We ran HSEsol on ordered Mg₀.₂Cd₀.₄Zn₀.₄S (Imm2, No. 44) (biaxially strained by +1% in the (001) plane) and found that its calculated band gap is 2.72 eV.
We ran DFT-HSE06 on YInF₄ (C2/c, No. 15) (lattice fixed to that of ScInF₄) and found that its calculated minimum direct band gap is 3.033 eV.